DFT results

## V_O near the interface of amorphous HfO2 deposited on monolayer WS2, 6.1 Å from interface 2 in a-HfO2, coordinated by 3 Hf
TASK results
remark: one site in one model; one charge is only metastable; the same calculation in HSE06 missed its lab check
transition level above valence band of monolayer WS2 (+1/0): 2.73 eV